Computed values

SnPt4Se10 (No. 164) by rVV10 -> density of states N(E) averaged over approximately E_F ± 0.4 eV 0.263 states/eV per atom
ZrNbSn2S8 (No. 6), Al_Sn (site 2 of 2), 1-in-8 replacement by r2SCAN+D3(BJ) -> density of states N(E) averaged over approximately E_F ± 0.4 eV 0.192 states/eV per atom